First-principles data

| compound | space group | functional | average DOS within approximately ±0.2 eV of the Fermi level [states/eV per atom] | maximum atom-resolved spin moment [Bohr magnetons] |
|---|---|---|---|---|
| S4 V1 W1 | P-6m2 | DFT-LDA | 0.500 | 0.002 |